DFT results

According to HSE06 on r2SCAN geometries, an O atom (bonded to 4 In at 2.11 to 2.37 Å) (the lower in coupling of 2 such) in amorphous In2O3 (defect-free, quenched sample 1) (remark: such values missed their lab check; a learned potential made the glass) has a quadrupole coupling C_Q of ¹⁷O of -3.13 MHz.
At the HSE06 on r2SCAN geometries level, an O atom (bonded to 2 In and 2 Zn; 2.92 Å from the defect) at an O vacancy (charge +2; the missing O was bonded to 2 Ga and 1 Zn; nearest metals Zn at 2.2 Å, Ga at 2.3 Å, Ga at 2.6 Å, Zn at 3.3 Å and Zn at 3.5 Å) in a-InGaZnO (In:Ga:Zn = 1:2:1) (remark: such values missed their lab check; a learned potential made the glass) shows a quadrupole coupling C_Q of ¹⁷O of 1.95 MHz.
According to r2SCAN with semicore states, an O atom (bonded to 1 In and 3 Zn at 1.92 to 2.07 Å) in amorphous InGaZnO4 of low density (5.24 g/cm³) (defect-free, quenched sample 3) (remark: such values missed their lab check; a learned potential made the glass) has a quadrupole coupling C_Q of ¹⁷O of 1.53 MHz.
According to DFT-r2SCAN, an O atom (bonded to 3 Ga; 3.25 Å from the defect) at interstitial H (charge -1; as a hydroxyl; nearest metals Ga at 2.4 Å, Ga at 2.4 Å, Ga at 2.5 Å, Ga at 2.8 Å and Ga at 3.2 Å) in amorphous Ga2O3 (remark: such values missed their lab check; a learned potential made the glass; metals trap two of the electrons, and in HSE06 such forms are almost never as stable as charge +1; includes a lasting rearrangement of the glass) has a quadrupole coupling C_Q of ¹⁷O of 6.39 MHz and a field-gradient asymmetry η of 0.46.
At the LAK on r2SCAN geometries level, an O atom (bonded to 3 Ga at 1.84 to 2.08 Å) in a-InGaZnO (In:Ga:Zn = 1:3:2) (melt-quench model no. 7, without defects) (remark: such values missed their lab check; a learned potential made the glass) shows a quadrupole coupling C_Q of ¹⁷O of 4.73 MHz.
At the DFT-r2SCAN level, an O atom (bonded to 2 In, 1 Ga and 1 Zn; 3.37 Å from the defect) at interstitial H (charge -1; as H on metal; nearest metals In at 2.0 Å, In at 2.1 Å, In at 2.3 Å, Zn at 2.8 Å and Ga at 3.4 Å) in a-InGaZnO (In:Ga:Zn = 5:1:3) (remark: such values missed their lab check; a learned potential made the glass; usually not the lowest form at this charge) shows a quadrupole coupling C_Q of ¹⁷O of 3.04 MHz and a field-gradient asymmetry η of 0.44.
According to DFT-r2SCAN, an O atom (bonded to 3 In and 1 Ga at 1.83 to 2.55 Å) in indium gallium oxide (amorphous, 3 In per 1 Ga) (melt-quench model no. 1, without defects) (remark: such values missed their lab check; a learned potential made the glass) has a quadrupole coupling C_Q of ¹⁷O of 2.08 MHz and a field-gradient asymmetry η of 0.64.
According to LAK on r2SCAN geometries, an O atom (bonded to 1 In and 2 Ga; to 1 In, 1 Ga and 1 Zn without the defect; 2.66 Å from the defect) at an O vacancy holding two H (charge 0; as two H on metals; the missing O was bonded to 2 In and 2 Zn; nearest metals Zn at 1.9 Å, In at 2.2 Å, Zn at 2.5 Å, In at 2.5 Å and Zn at 3.0 Å) in a-InGaZnO (In:Ga:Zn = 3:1:1) (remark: such values missed their lab check; a learned potential made the glass) has a quadrupole coupling C_Q of ¹⁷O of 5.24 MHz.
According to LAK on r2SCAN geometries, an O atom (bonded to 3 In and 1 Zn; to 2 In and 2 Zn without the defect; 3.47 Å from the defect) at an O vacancy (charge 0; the missing O was bonded to 2 In and 1 Zn; nearest metals In at 1.7 Å, Zn at 2.0 Å, In at 2.2 Å, In at 3.1 Å and Zn at 3.8 Å) in amorphous In-Zn oxide (In:Zn = 1:1) (remark: such values missed their lab check; a learned potential made the glass) has a quadrupole coupling C_Q of ¹⁷O of -1.80 MHz.
According to LAK on r2SCAN geometries, an O atom (bonded to 3 Ga at 1.81 to 1.97 Å) in indium gallium oxide (amorphous, 1 In per 5 Ga) (melt-quench model no. 1, without defects) (remark: such values missed their lab check; a learned potential made the glass) has a quadrupole coupling C_Q of ¹⁷O of 4.94 MHz.
According to HSE06 on r2SCAN geometries, an O atom (bonded to 2 In, 1 Ga and 1 Zn at 1.89 to 2.28 Å) in a-InGaZnO (In:Ga:Zn = 5:1:6) (melt-quench model no. 3, without defects) (remark: such values missed their lab check; a learned potential made the glass) has a quadrupole coupling C_Q of ¹⁷O of 3.11 MHz.
According to DFT-r2SCAN, an O atom (neighbours Zn at 1.95 Å (which has 4 O), Zn at 2.02 Å (4 O), In at 2.10 Å (6 O), In at 2.19 Å (4 O); 3.03 Å from the defect) at interstitial H (charge -1; as H on metal; nearest metals Zn at 1.7 Å, In at 1.9 Å, Zn at 2.7 Å, Ga at 2.9 Å and Zn at 3.4 Å) in a-InGaZnO (In:Ga:Zn = 1:1:2) (remark: such values missed their lab check; a learned potential made the glass; usually not the lowest form at this charge; includes a lasting rearrangement of the glass) has a quadrupole coupling C_Q of ¹⁷O of 2.37 MHz and a field-gradient asymmetry η of 0.62.
At the DFT-r2SCAN level, an O atom (bonded to 2 In and 1 Ga; 3.83 Å from the defect) at an O vacancy holding two H (charge 0; as two H on metals; the missing O was bonded to 1 In, 1 Ga and 2 Zn; nearest metals Zn at 1.9 Å, Ga at 1.9 Å, Zn at 2.2 Å, In at 2.8 Å and Ga at 3.4 Å) in amorphous In-Ga-Zn oxide (In:Ga:Zn = 3:1:2) (remark: such values missed their lab check; a learned potential made the glass) shows a quadrupole coupling C_Q of ¹⁷O of 5.73 MHz and a field-gradient asymmetry η of 0.33.
According to LAK on r2SCAN geometries, an O atom (bonded to 1 In, 1 Ga and 2 Zn; 3.62 Å from the defect) at an O vacancy holding one H (charge -1; as H on metal; the missing O was bonded to 2 Ga and 1 Zn; nearest metals Ga at 1.8 Å, Zn at 2.0 Å, Ga at 2.4 Å, Zn at 2.5 Å and Zn at 3.1 Å) in a-InGaZnO (In:Ga:Zn = 1:3:6) (remark: such values missed their lab check; a learned potential made the glass; it may ionize in a larger cell; metals trap two of the electrons, and in HSE06 such forms are almost never as stable as charge +1) has a quadrupole coupling C_Q of ¹⁷O of -2.78 MHz.
At the r2SCAN with semicore states level, an O atom (bonded to 1 In and 2 Ga at 1.87 to 2.12 Å) in a-InGaZnO (In:Ga:Zn = 2:1:1) (melt-quench model no. 2, without defects) (remark: such values missed their lab check; a learned potential made the glass) shows a quadrupole coupling C_Q of ¹⁷O of 5.10 MHz.